Computed values

DFT-r2SCAN predicts that SiTaV (#189) has a shear modulus of elasticity of 127 GPa and an E of 316 GPa.

r2SCAN+rVV10 predicts that As₃Au₃Ba₂Ra₄ (#139) has a shear modulus of elasticity of 24 GPa and an E of 59 GPa.

DFT-r2SCAN predicts that CaZrN2 (R-3m) has a shear modulus of elasticity of 133 GPa and an E of 319 GPa.

DFT-r2SCAN predicts that CoPTa (#62) has a shear modulus of elasticity of 134.4 GPa and an E of 345 GPa.

DFT-r2SCAN predicts that BiTe (#164) has a shear modulus of elasticity of 14.4 GPa and an E of 36 GPa.

DFT-r2SCAN predicts that BaHInPb (#156) has a shear modulus of elasticity of 25 GPa and an E of 59 GPa.

r2SCAN+rVV10 gives La2Pt3Pb2Bi2 (I-4m2) a shear modulus of elasticity of 27 GPa and an E of 73 GPa.

DFT-r2SCAN predicts that Gd₂OsRu₃ (#194) has a shear modulus of elasticity of 30.7 GPa and an E of 87 GPa.

r2SCAN+rVV10 gives Li₂S₃Si (#36) a shear modulus of elasticity of 19 GPa and an E of 49 GPa.

DFT-r2SCAN predicts that Au₂In₃LiLu₃ (#189) has a shear modulus of elasticity of 38 GPa and an E of 98 GPa.

r2SCAN+rVV10 predicts that CCdN₂ (#166) has a shear modulus of elasticity of 21 GPa and an E of 59 GPa.

DFT-r2SCAN predicts that Au₄La₃RhZn (#38) (without spin polarization) has a shear modulus of elasticity of 17 GPa and an E of 47 GPa.

DFT-r2SCAN predicts that RuSiV₆ (#200) has a shear modulus of elasticity of 99.1 GPa and an E of 259 GPa.

r2SCAN+rVV10 predicts that Bi₃CdCsMg₃ (#25) has a shear modulus of elasticity of 15.5 GPa and an E of 38.4 GPa.

DFT-r2SCAN gives L12 Al₃Gd a shear modulus of elasticity of 71 GPa and an E of 165 GPa.

DFT-r2SCAN predicts that IrOs₉ (#160) has a shear modulus of elasticity of 273 GPa and an E of 673 GPa.

DFT-r2SCAN predicts that Li₂O₂Zn (#115) has a shear modulus of elasticity of 68 GPa and an E of 169 GPa.

DFT-r2SCAN predicts that cubic O₃Re has a shear modulus of elasticity of 138.4 GPa and an E of 354 GPa. Measurements on it find a shear modulus of 110.4 GPa (cubic, 300 K, Hill average from single-crystal elastic constants, ultrasonic pulse).

DFT-r2SCAN gives CoSiTi (#62) (without spin polarization) a shear modulus of elasticity of 114 GPa and an E of 286 GPa.

DFT-r2SCAN predicts that Co₂GeLuSi (#129) has a shear modulus of elasticity of 95 GPa and an E of 236 GPa.

DFT-PBE predicts that GaH₄Na (#63) has a shear modulus of elasticity of 7.3 GPa and an E of 18 GPa.

DFT-r2SCAN gives Be₂CuNi₃Si₂ (#115) a shear modulus of elasticity of 72 GPa and an E of 194 GPa.

DFT-PBE gives ErRh₂Si (#63) a shear modulus of elasticity of 47.5 GPa and an E of 129 GPa.

DFT-PBE predicts that RuScSi (#189) has a shear modulus of elasticity of 95 GPa and an E of 237 GPa.

DFT-r2SCAN gives Co₂PdSb₃Ti₃ (#44) a shear modulus of elasticity of 65 GPa and an E of 170 GPa.

DFT-r2SCAN gives AlCu₄Zr (#216) a shear modulus of elasticity of 47 GPa and an E of 128 GPa.

DFT-r2SCAN gives O₃SrZr (#62) a shear modulus of elasticity of 90 GPa and an E of 227 GPa. In experiments on it, the Young's modulus is 169.5 GPa (perovskite, ceramic, pressureless sintered, nanoindentation).

DFT-r2SCAN predicts that Be₃Ni₅ (#123) has a shear modulus of elasticity of 87 GPa and an E of 229 GPa.

DFT-r2SCAN predicts that Li₂MgPb (#216) has a shear modulus of elasticity of 25.2 GPa and an E of 61 GPa.

DFT-r2SCAN gives SrCaRh4Ge4 (P4/mmm) (no spin) a shear modulus of elasticity of 61 GPa and an E of 152 GPa.

r2SCAN+rVV10 gives K2P2S6 (Immm) a shear modulus of elasticity of 7 GPa and an E of 19 GPa.

r2SCAN+rVV10 predicts that AuRbTe₂ (#127) has a shear modulus of elasticity of 11 GPa and an E of 29 GPa.